Calculated properties

Calculations on Al_Zn (site 1 of 3) in ordered Cd0.25Zn0.75Se (space group Cm) (1 out of 12) with LDA (remark: doubtful: it includes the strain energy of another functional's geometry) yield a ΔE_sub of 0.60 eV.
Calculations on CaPtP (space group P-6m2) with SevenNet-l3i5 (machine-learned potential) yield an atomic volume of 20.2 Å³/atom.
Calculations on neutral La_Ca in CaLaPTe (space group R3m) (supercell size: 28 atoms) with MS2 yield a calculated largest energy gap near the Fermi level of 0.894 eV and a calculated electronic gap between occupied and empty levels of 0.000 eV.
With B3PW91, we obtain for Ag2BC11F10 (space group Cm) (far pair) a calculated largest energy gap near the Fermi level of 2.043 eV, a calculated electronic gap between occupied and empty levels of 1.369 eV, a cell spin magnetic moment of 2 Bohr magnetons and a maximum atom-resolved spin moment of 0.192 Bohr magnetons.
Calculations on Y substituting for La in LaIr (space group P63/mmc) (1 in 16) with r2SCAN yield a unit cell dimension a of 4.471 Å, a lattice parameter c of 5.759 Å, an average of the 6 shortest interatomic distances from the doping site of 2.914 Å and a volume change per atom of -0.634 %.
With HSE03, we obtain for the (10-10) surface of Ta2Fe3Co (space group P63/mmc) (12.2 Å film) (remark: doubtful: it includes the strain energy of another functional's geometry) a surface formation energy of 2.55 J/m².
With r2SCAN, we obtain for the (11-20) surface of IrCo2NiGa4 (space group R-3m) (10.3 Å film) a WF of 4.84 eV.
With PET-OMat-S (machine-learned potential), we obtain for ordered Cd0.75Zn0.25Se0.75Te0.25 (space group Cm) a bulk elastic modulus of 43 GPa.